Calculated properties

[PBEsol on r2SCAN+rVV10 geometries] unsupported 4-cation-layer slab model of the brookite TiO2 (111) surface, 9.2 x 5.4 x 5.1 Å reference cell for hkl, uncovered surfaces (remark: not checked against measurements; these methods wrongly put other TiO2 phases below rutile): relative energy with respect to the bulk rutile phase (P42/mnm) = 215.3 meV per cation, total energy of the uncleaved crystal relative to that of bulk rutile (space group P42/mnm) = -41.9 meV per cation